First-principles data

Calculations on KAg₂VS₄ (I-42m) with r²SCAN yield a cell volume per atom of 23.4 Å3/atom.